KIn₂CSb [P4mm], +3% biaxial strain in the (001) plane, other dimensions held / r²SCAN / mean distance to the nearest neighbour 2.644 Å / shortest distance from In to its first shell of neighbours 2.396 Å / longest distance from In to its first shell of neighbours 2.396 Å
NbV [Cmmm], +0.75% shear strain between [100] and [001] / PBE / mean distance to the nearest neighbour 2.661 Å / shortest distance from V to its first shell of neighbours 2.661 Å / longest distance from V to its first shell of neighbours 3.210 Å
HfCrN₂ [P6̄m2], on the lattice of HfWN2 / PBEsol (remark: doubtful) / mean distance to the nearest neighbour 2.170 Å / mean distance from the Cr site to its 6 nearest neighbours 2.106 Å
HfPtSe₄, freestanding sheet / PBE / mean distance to the nearest neighbour 2.572 Å / height between the outermost atoms 3.300 Å / lattice constant a 6.482 Å / lattice constant b 7.233 Å / mean distance from the Hf site to its 6 nearest neighbours 2.679 Å
YAlO₃ [R3̄c], on the lattice of YCrO3 / PBE / mean distance to the nearest neighbour 2.024 Å / mean distance from the Al site to its 6 nearest neighbours 1.960 Å
Cu₂AgSn [Fm3̄m], +2.25% biaxial strain in the (001) plane, other dimensions held / r²SCAN / mean distance to the nearest neighbour 2.771 Å / shortest distance from Ag to its first shell of neighbours 2.771 Å / longest distance from Ag to its first shell of neighbours 2.771 Å
ordered InP₀.₅Sb₀.₅ [R3m], +2% biaxial strain in the (0001) plane, other dimensions held / PBE / mean distance to the nearest neighbour 2.688 Å / shortest distance from Sb to its first shell of neighbours 2.830 Å / longest distance from Sb to its first shell of neighbours 2.889 Å
VMo₃P₄ [Pmm2], +3% uniaxial strain along [001], other dimensions held / PBE / mean distance to the nearest neighbour 2.455 Å / shortest distance from P to its first shell of neighbours 2.439 Å / longest distance from P to its first shell of neighbours 2.509 Å
YTaO₄ [P2₁], +1.12% shear strain between [001] and [010] / PBEsol / mean distance to the nearest neighbour 2.036 Å / shortest distance from Ta to its first shell of neighbours 1.969 Å / longest distance from Ta to its first shell of neighbours 2.160 Å
ordered In₀.₇₅Ga₀.₂₅Te₀.₇₅Se₀.₂₅ [Immm], +2.4% uniaxial strain along [100], other dimensions held / r²SCAN / mean distance to the nearest neighbour 2.951 Å / shortest distance from Te to its first shell of neighbours 2.971 Å / longest distance from Te to its first shell of neighbours 3.145 Å
InCu₇O₄ [P2/m], +2% uniaxial strain along [001], other dimensions held / PBEsol / mean distance to the nearest neighbour 1.902 Å / shortest distance from Cu to its first shell of neighbours 1.835 Å / longest distance from Cu to its first shell of neighbours 1.881 Å
InS [Fm3̄m], on the lattice of InSe / PBEsol / mean distance to the nearest neighbour 2.901 Å / mean distance from the S site to its 6 nearest neighbours 2.901 Å
ordered Hf₀.₅Ti₀.₅SeTe, freestanding sheet / PBE / mean distance to the nearest neighbour 2.669 Å / height between the outermost atoms 3.359 Å / lattice constant a 3.755 Å / lattice constant b 6.525 Å / mean distance from the Ti site to its 6 nearest neighbours 2.701 Å
SnGe7 [Pmm2], +1.6% biaxial strain in the (001) plane, other dimensions held / PBE / mean distance to the nearest neighbour 2.544 Å / shortest distance from Sn to its first shell of neighbours 2.631 Å / longest distance from Sn to its first shell of neighbours 2.831 Å
Pd₃Ni₄Ge₄Si [I4mm], +2% biaxial strain in the (001) plane, other dimensions held / r²SCAN / mean distance to the nearest neighbour 2.431 Å / shortest distance from Pd to its first shell of neighbours 2.415 Å / longest distance from Pd to its first shell of neighbours 2.780 Å
Ag₂H₂OSe [Pm], +1.5% shear strain between [010] and [100] / PBEsol / mean distance to the nearest neighbour 1.566 Å / shortest distance from Ag to its first shell of neighbours 2.169 Å / longest distance from Ag to its first shell of neighbours 2.354 Å
CoPdGeSi [Pmn2₁], on the lattice of CoNiGeSi / PBEsol / mean distance to the nearest neighbour 2.269 Å / mean distance from the Pd site to its 10 nearest neighbours 2.514 Å
TaCrMo2N4 [P-6m2], -2.25% uniaxial strain along [11-20], other dimensions held / PBEsol / mean distance to the nearest neighbour 2.105 Å / shortest distance from Ta to its first shell of neighbours 2.152 Å / longest distance from Ta to its first shell of neighbours 2.164 Å
ilmenite-type ZnGeO₃ [R3̄], +2% uniaxial strain along [1-100], other dimensions held / PBE / mean distance to the nearest neighbour 1.934 Å / shortest distance from O to its first shell of neighbours 1.903 Å / longest distance from O to its first shell of neighbours 2.040 Å
HfZrSiO6 [P3m1], on the lattice of HfZrTiO6 / PBE / mean distance to the nearest neighbour 2.038 Å / mean distance from the Si site to its 8 nearest neighbours 2.053 Å
Co₃NiGeSi₃ [R3], +1.5% shear strain between [11-20] and [1-100] / PBEsol / mean distance to the nearest neighbour 2.314 Å / shortest distance from Co to its first shell of neighbours 2.290 Å / longest distance from Co to its first shell of neighbours 2.787 Å
Ga2NP [P3m1], -4.5% biaxial strain in the (0001) plane, other dimensions held / PBE / mean distance to the nearest neighbour 2.040 Å / shortest distance from Ga to its first shell of neighbours 1.949 Å / longest distance from Ga to its first shell of neighbours 2.333 Å
MoS₂, freestanding sheet, +1.5% biaxial strain in its plane / LDA / mean distance to the nearest neighbour 2.386 Å / height between the outermost atoms 3.071 Å / shortest distance from Mo to its first shell of neighbours 2.386 Å / longest distance from Mo to its first shell of neighbours 2.386 Å
PtPdNi₂Si₄ [Pm], +2% biaxial strain in the (001) plane, other dimensions held / PBE / mean distance to the nearest neighbour 2.385 Å / shortest distance from Pd to its first shell of neighbours 2.383 Å / longest distance from Pd to its first shell of neighbours 2.871 Å
HfMnGa₂ [Cmmm], on the lattice of TiMnGa2 / PBEsol / mean distance to the nearest neighbour 2.585 Å / mean distance from the Hf site to its 12 nearest neighbours 2.741 Å
ordered Mg₀.₄Zn₀.₆Se [Cm], on the lattice of Mg2Zn3S5 / PBE / mean distance to the nearest neighbour 2.385 Å / mean distance from the Se site to its 4 nearest neighbours 2.403 Å
La5YO9 [P3m1], +2.25% shear strain between [0001] and [1-100] / PBE / mean distance to the nearest neighbour 2.397 Å / shortest distance from La to its first shell of neighbours 2.340 Å / longest distance from La to its first shell of neighbours 2.816 Å
Ru₇Rh [Amm2], +2.4% shear strain between [001] and [100] / r²SCAN / mean distance to the nearest neighbour 2.632 Å / shortest distance from Rh to its first shell of neighbours 2.661 Å / longest distance from Rh to its first shell of neighbours 2.750 Å
TaWCo₆ [P6̄m2], -3.6% biaxial strain in the (11-20) plane, other dimensions held / PBEsol / mean distance to the nearest neighbour 2.388 Å / shortest distance from Ta to its first shell of neighbours 2.462 Å / longest distance from Ta to its first shell of neighbours 2.532 Å
ordered Hf₀.₂Zr₀.₄Ti₀.₄N [Immm], +1% biaxial strain in the (001) plane, other dimensions held / PBEsol / mean distance to the nearest neighbour 2.198 Å / shortest distance from Hf to its first shell of neighbours 2.197 Å / longest distance from Hf to its first shell of neighbours 2.235 Å
FePtPdNi [Pmmm], +2% uniaxial strain along [010], other dimensions held / PBEsol / mean distance to the nearest neighbour 2.631 Å / shortest distance from Pt to its first shell of neighbours 2.631 Å / longest distance from Pt to its first shell of neighbours 2.716 Å
PbCaZrHfO₆ [F4̄3m], on the lattice of PbCaZrTiO6 / PBE / mean distance to the nearest neighbour 2.185 Å / mean distance from the Hf site to its 6 nearest neighbours 2.014 Å